Simulation summary

cubic boron monophosphide, substitutional K on the B site | r2SCAN with HSE06 band edges (remark: not converged with the cell's size; unreliable, as a larger cell changes the relaxation energy greatly) | lattice relaxation energy for electron capture by the +1 charge state 0.44 eV | mean phonon energy E_ph for capture of an electron by the +1 charge state 29 meV